Task: estimate the rev-vdW-DF2 result for TiCl<sub>3</sub> adsorbed on Al-terminated Al<sub>3</sub>Ti(110) precovered with 10.7 C per nm² (1.4 nm² surface supercell) (remark: the surface itself rearranges; a ligand has nearly left the adsorbed molecule; the layer has a lower arrangement that the search missed; may include a further rebuilding of the surface).
Answer: minimum bond length from adsorbed-species titanium to surface aluminum 2.65 Å, minimum bond length from adsorbed-species chlorine to surface aluminum 2.19 Å and maximum Ti-Cl bond length within the adsorbate 2.95 Å